Compound & Space group & System & Theory & Result \\
\hline
PtNi$_{3}$Al$_{4}$ & I4/mmm, No. 139 & neutral Al on the Pt site (AlPt), 32-atom supercell & r2SCAN & maximum atomic displacement in the host lattice 0.108 Å \\
In4NAs3 & P21 & - & r2SCAN & length of lattice vector a 7.134 Å; cell length b 7.126 Å; lattice parameter c 7.149 Å \\